r²SCAN+rVV10 run on AgAu2SiTe4 [No. 121] finished: bare Drude plasma energy = 2.88 eV, smallest principal Drude plasma energy ħω_p = 2.74 eV, lowest plasmon excitation energy = 13.00 eV, solar energy absorption of an opaque layer = 66 %, visible light transmittance of a 10 nm film = 54 %, hyperbolic spectral bandwidth Δ(ħω) = 0.00 eV
r2SCAN meta-GGA run on C15 Laves phase GdRu2 [Fd-3m] finished: bare Drude plasma energy = 4.81 eV, lowest plasmon excitation energy = 10.23 eV, −Re(ε)/Im(ε) at a wavelength of 633 nm = 0.42, solar energy absorption of an opaque layer = 33 %, visible light transmittance of a 10 nm film = 16 %, average interband ε₂ between 800 and 2500 nm = 47
r2SCAN meta-GGA run on Sr2Ag4In5 [No. 71] finished: bare Drude plasma energy = 4.81 eV, smallest principal Drude plasma energy ħω_p = 4.45 eV, lowest plasmon excitation energy = 10.59 eV, −Re(ε)/Im(ε) at a wavelength of 633 nm = 0.61, solar energy absorption of an opaque layer = 29 %, visible light transmittance of a 10 nm film = 23 %
r2SCAN meta-GGA run on RhPt3B2 [No. 12] finished: bare Drude plasma energy = 5.61 eV, smallest principal Drude plasma energy ħω_p = 5.12 eV, lowest plasmon excitation energy = 21.26 eV, −Re(ε)/Im(ε) at a wavelength of 633 nm = 0.05, solar energy absorption of an opaque layer = 41 %, visible light transmittance of a 10 nm film = 28 %
r2SCAN meta-GGA run on Zn2GaAl6 [No. 12] finished: bare Drude plasma energy = 9.32 eV, smallest principal Drude plasma energy ħω_p = 8.84 eV, lowest plasmon excitation energy = 14.81 eV, −Re(ε)/Im(ε) at a wavelength of 633 nm = 2.5, solar energy absorption of an opaque layer = 9 %, visible light transmittance of a 10 nm film = 9 %
r2SCAN meta-GGA run on Sc3IrZn8 [No. 160] finished: bare Drude plasma energy = 2.41 eV, smallest principal Drude plasma energy ħω_p = 1.52 eV, lowest plasmon excitation energy = 13.97 eV, solar energy absorption of an opaque layer = 44 %, visible light transmittance of a 10 nm film = 26 %, hyperbolic spectral bandwidth Δ(ħω) = 0.00 eV
r2SCAN meta-GGA run on Sc2IrAl3 [No. 166] finished: bare Drude plasma energy = 4.32 eV, smallest principal Drude plasma energy ħω_p = 4.22 eV, lowest plasmon excitation energy = 17.00 eV, −Re(ε)/Im(ε) at a wavelength of 633 nm = 0.20, solar energy absorption of an opaque layer = 39 %, visible light transmittance of a 10 nm film = 30 %
r2SCAN meta-GGA run on Ba2Mg12Zn5 [R-3m] finished: bare Drude plasma energy = 3.63 eV, smallest principal Drude plasma energy ħω_p = 3.42 eV, lowest plasmon excitation energy = 10.27 eV, −Re(ε)/Im(ε) at a wavelength of 633 nm = 1.0, solar energy absorption of an opaque layer = 25 %, visible light transmittance of a 10 nm film = 22 %
r2SCAN meta-GGA run on WMo4Cr [P4/mmm] finished: bare Drude plasma energy = 6.43 eV, smallest principal Drude plasma energy ħω_p = 6.31 eV, lowest plasmon excitation energy = 11.11 eV, solar energy absorption of an opaque layer = 35 %, visible light transmittance of a 10 nm film = 14 %, hyperbolic spectral bandwidth Δ(ħω) = 0.00 eV
r2SCAN meta-GGA run on TiNi4Rh [F-43m] finished: bare Drude plasma energy = 3.09 eV, lowest plasmon excitation energy = 9.10 eV, −Re(ε)/Im(ε) at a wavelength of 633 nm = 0.11, solar energy absorption of an opaque layer = 33 %, visible light transmittance of a 10 nm film = 13 %, average interband ε₂ between 800 and 2500 nm = 70
r2SCAN meta-GGA run on ScZn3 [No. 62] finished: bare Drude plasma energy = 3.91 eV, smallest principal Drude plasma energy ħω_p = 3.09 eV, lowest plasmon excitation energy = 13.36 eV, −Re(ε)/Im(ε) at a wavelength of 633 nm = 0.15, solar energy absorption of an opaque layer = 39 %, visible light transmittance of a 10 nm film = 21 %
r2SCAN meta-GGA run on MgAg3Al2 [No. 194] finished: bare Drude plasma energy = 6.87 eV, smallest principal Drude plasma energy ħω_p = 6.72 eV, lowest plasmon excitation energy = 11.57 eV, −Re(ε)/Im(ε) at a wavelength of 633 nm = 0.79, solar energy absorption of an opaque layer = 24 %, visible light transmittance of a 10 nm film = 20 %
r2SCAN meta-GGA run on ordered Mg0.5Zn1.5Au [No. 71] finished: bare Drude plasma energy = 6.50 eV, smallest principal Drude plasma energy ħω_p = 6.01 eV, lowest plasmon excitation energy = 10.33 eV, −Re(ε)/Im(ε) at a wavelength of 633 nm = 0.60, solar energy absorption of an opaque layer = 22 %, visible light transmittance of a 10 nm film = 19 %
r2SCAN meta-GGA run on SrIn2Ga [No. 38] finished: bare Drude plasma energy = 4.03 eV, smallest principal Drude plasma energy ħω_p = 3.61 eV, lowest plasmon excitation energy = 11.50 eV, −Re(ε)/Im(ε) at a wavelength of 633 nm = 0.16, solar energy absorption of an opaque layer = 34 %, visible light transmittance of a 10 nm film = 15 %
r2SCAN meta-GGA run on Mg2PtGa [P63/mmc] finished: bare Drude plasma energy = 5.59 eV, smallest principal Drude plasma energy ħω_p = 2.94 eV, lowest plasmon excitation energy = 14.71 eV, solar energy absorption of an opaque layer = 42 %, visible light transmittance of a 10 nm film = 28 %, hyperbolic spectral bandwidth Δ(ħω) = 0.10 eV
r2SCAN meta-GGA run on Sr6Pd5 [No. 71] finished: bare Drude plasma energy = 2.34 eV, smallest principal Drude plasma energy ħω_p = 2.20 eV, lowest plasmon excitation energy = 9.59 eV, −Re(ε)/Im(ε) at a wavelength of 633 nm = 0.49, solar energy absorption of an opaque layer = 42 %, visible light transmittance of a 10 nm film = 40 %
r2SCAN meta-GGA run on Ta4Nb5Rh [No. 123] finished: bare Drude plasma energy = 6.01 eV, smallest principal Drude plasma energy ħω_p = 4.43 eV, lowest plasmon excitation energy = 21.48 eV, −Re(ε)/Im(ε) at a wavelength of 633 nm = 0.59, solar energy absorption of an opaque layer = 31 %, visible light transmittance of a 10 nm film = 25 %
r2SCAN meta-GGA run on Co2GaGe2 [No. 164] finished: bare Drude plasma energy = 3.99 eV, smallest principal Drude plasma energy ħω_p = 3.10 eV, lowest plasmon excitation energy = 19.42 eV, solar energy absorption of an opaque layer = 49 %, visible light transmittance of a 10 nm film = 27 %, hyperbolic spectral bandwidth Δ(ħω) = 0.00 eV
r2SCAN meta-GGA run on Zr3Cu4Zn4 [C2/m] finished: bare Drude plasma energy = 3.14 eV, smallest principal Drude plasma energy ħω_p = 2.63 eV, lowest plasmon excitation energy = 14.27 eV, −Re(ε)/Im(ε) at a wavelength of 633 nm = 0.16, solar energy absorption of an opaque layer = 42 %, visible light transmittance of a 10 nm film = 28 %
r²SCAN+rVV10 run on Y4BCl5 [No. 12] finished: bare Drude plasma energy = 2.33 eV, smallest principal Drude plasma energy ħω_p = 0.97 eV, lowest plasmon excitation energy = 1.49 eV, onset of interband transitions = 0.32 eV, optical transparency window width ΔE above the plasmon = 0.00 eV, solar energy absorption of an opaque layer = 71 %
r2SCAN meta-GGA run on Zr2MoNi [No. 123] finished: bare Drude plasma energy = 4.52 eV, smallest principal Drude plasma energy ħω_p = 4.36 eV, lowest plasmon excitation energy = 11.75 eV, −Re(ε)/Im(ε) at a wavelength of 633 nm = 0.10, solar energy absorption of an opaque layer = 38 %, visible light transmittance of a 10 nm film = 21 %
r2SCAN meta-GGA run on Sc4AsSe3 [No. 65] finished: bare Drude plasma energy = 4.24 eV, smallest principal Drude plasma energy ħω_p = 3.93 eV, lowest plasmon excitation energy = 18.45 eV, solar energy absorption of an opaque layer = 50 %, visible light transmittance of a 10 nm film = 75 %, hyperbolic spectral bandwidth Δ(ħω) = 0.00 eV
r2SCAN meta-GGA run on Mg4AgGa2 [No. 65] finished: bare Drude plasma energy = 6.57 eV, smallest principal Drude plasma energy ħω_p = 5.81 eV, lowest plasmon excitation energy = 11.43 eV, −Re(ε)/Im(ε) at a wavelength of 633 nm = 0.40, solar energy absorption of an opaque layer = 26 %, visible light transmittance of a 10 nm film = 16 %
r2SCAN meta-GGA run on SrCu2Zn4 [No. 139] finished: bare Drude plasma energy = 5.30 eV, lowest plasmon excitation energy = 12.15 eV, −Re(ε)/Im(ε) at a wavelength of 633 nm = 0.20, solar energy absorption of an opaque layer = 35 %, visible light transmittance of a 10 nm film = 26 %, hyperbolic spectral bandwidth Δ(ħω) = 0.00 eV
r2SCAN meta-GGA run on MgRu5Ga6 [Immm] finished: bare Drude plasma energy = 3.77 eV, smallest principal Drude plasma energy ħω_p = 2.96 eV, lowest plasmon excitation energy = 19.56 eV, solar energy absorption of an opaque layer = 47 %, visible light transmittance of a 10 nm film = 27 %, hyperbolic spectral bandwidth Δ(ħω) = 0.00 eV
r2SCAN meta-GGA run on NiSn2 [Fm-3m] finished: bare Drude plasma energy = 6.25 eV, lowest plasmon excitation energy = 14.69 eV, −Re(ε)/Im(ε) at a wavelength of 633 nm = 0.22, solar energy absorption of an opaque layer = 37 %, visible light transmittance of a 10 nm film = 15 %, average interband ε₂ between 800 and 2500 nm = 16
r²SCAN+rVV10 run on arsenic [No. 164] finished: bare Drude plasma energy = 1.68 eV, smallest principal Drude plasma energy ħω_p = 1.60 eV, lowest plasmon excitation energy = 0.57 eV, onset of interband transitions = 1.50 eV, optical transparency window width ΔE above the plasmon = 0.94 eV, solar energy absorption of an opaque layer = 66 %
r2SCAN meta-GGA run on La3Ga2Ge3 [No. 108] finished: bare Drude plasma energy = 2.04 eV, smallest principal Drude plasma energy ħω_p = 1.88 eV, lowest plasmon excitation energy = 13.66 eV, solar energy absorption of an opaque layer = 45 %, visible light transmittance of a 10 nm film = 23 %, hyperbolic spectral bandwidth Δ(ħω) = 0.00 eV
r2SCAN meta-GGA run on Sr3Mg4Ga4 [Immm] finished: bare Drude plasma energy = 4.04 eV, smallest principal Drude plasma energy ħω_p = 2.32 eV, lowest plasmon excitation energy = 11.33 eV, −Re(ε)/Im(ε) at a wavelength of 633 nm = 0.46, solar energy absorption of an opaque layer = 39 %, visible light transmittance of a 10 nm film = 37 %
r2SCAN meta-GGA run on MgNi4Ag [No. 216] finished: bare Drude plasma energy = 4.45 eV, −Re(ε)/Im(ε) at a wavelength of 633 nm = 0.52, solar energy absorption of an opaque layer = 33 %, visible light transmittance of a 10 nm film = 28 %, average interband ε₂ between 800 and 2500 nm = 49
r2SCAN meta-GGA run on Ca2Ni3ZnP4 [No. 115] finished: bare Drude plasma energy = 3.83 eV, smallest principal Drude plasma energy ħω_p = 2.57 eV, lowest plasmon excitation energy = 17.77 eV, −Re(ε)/Im(ε) at a wavelength of 633 nm = 0.13, solar energy absorption of an opaque layer = 48 %, visible light transmittance of a 10 nm film = 50 %
r2SCAN meta-GGA run on CaIn6 [No. 125] finished: bare Drude plasma energy = 4.13 eV, smallest principal Drude plasma energy ħω_p = 3.54 eV, lowest plasmon excitation energy = 11.12 eV, −Re(ε)/Im(ε) at a wavelength of 633 nm = 0.31, solar energy absorption of an opaque layer = 30 %, visible light transmittance of a 10 nm film = 12 %